Simulation summary

At the DFT-PBEsol level, the band of the symmetric N-C stretch of CH3 bonded to N (mixed with the rock of CH3 bonded to N; 2 modes per cell) at the reacting site after the step O-H* + HfCp(NMe2)3 → O-Hf(C5H5)(NMe2)2* + HNMe2 on α-cristobalite SiO2(101) slab bearing 4.9 single silanols (≡Si-OH) per square nanometer of surface (cell area 1.6 nm²) (remark: such values missed their lab check in r2SCAN+rVV10; the product may have lower forms) shows an intensity-weighted mean harmonic frequency of 938 cm-1.
At the ωB97M-V//ωB97X-D3(BJ) level, electron-attachment-induced dissociation of gaseous PI into P⁻ and a neutral iodine atom (remark: not checked against measurements) shows a thermochemical threshold at 0 K of 1.35 eV.
At the r²SCAN on r²SCAN+rVV10 geometries level, reacted MeSH (split into CH3S (on Zr) and H (on O)) on hydroxylated m-ZrO2(-111) at a bridging OH coverage of 4.5 nm⁻² (at a coverage of 0.75/nm²) (remark: other products may be lower) shows a ΔVL on adsorption with respect to the adsorbate-free substrate of 0.14 eV.
According to HSE06-D3(BJ)//r²SCAN+rVV10 with a ωB97M-V cluster correction, the etch step (*Si)SiCl3 → *SiCl + SiCl2(g) (SiCl2 leaving; once the site has reacted with 2 HCl) on Si(111), with one Cl on each top Si atom (1.15 nm² cell) (remark: r2SCAN+rVV10 missed its lab check on desorption; includes the strain of a crowded layer) has a reaction energy with the separated products as the final state of 0.23 eV and an E_des of the gaseous product of 0.38 eV.